{"compound": "amorphous aluminum zirconium oxynitride (Zr/(Al+Zr) = 0.2, N/(N+O) = 0.15)", "method": "r2SCAN with HSE06's shift", "remark": "a learned potential made the glass", "calculated E_Tauc [eV]": 4.44, "real part of the refractive index at 633 nm": 1.882}